Ni5Pt3 (No. 160) was studied in MEAM (force field) (remark: without LO-TO splitting), where its top optical phonon equals 296 cm⁻¹.
Within DFT-PBEsol, ZrYP2 (No. 166) (remark: without LO-TO splitting) is found to have a top optical phonon of 345 cm⁻¹.